With r²SCAN, we obtain for Fe6Ti5Zr [Cmmm] a magnetic moment of 0.00 μB/atom. Calculations on MoSc2Ge2 [P4/mbm] with r²SCAN yield a mean Bader basin volume (Sc) of 11.1 Å³, a mean Bader basin volume (Mo) of 23.0 Å³ and a mean Bader basin volume (Ge) of 22.4 Å³. Calculations on CeKO2 [R-3m] with HSE06 yield a theoretical least direct gap of 2.75 eV. With HSE06, we obtain for Ba2CoB2O6 [C2/m] a sizes of the largest moments within atomic spheres (Co) of 2.65 μB.